| compound | case | method | E$_{vac}$ − E$_{CBM}$ [eV] |
|---|---|---|---|
| α-cristobalite germanium(IV) oxide | (001)-oriented surface, 18.0 Å thick film | HSE06@PBE | 5.29 |